Formula & System & Theory & Remark & Transition level above valence band of amorphous InGaZnO4 (+5/+3) [eV] \\
\hline
near-interface C_O with added F in a-SiO2/a-InGaZnO4 (model 2) & d_int = 3.7 Å (in a-InGaZnO4, from interface #1) & HISS & one site in one model; the glass itself may hold the carrier; includes a wider rearrangement of the stack; an unsure charge correction; the same calculation in HSE06 missed its lab check & 3.25 \\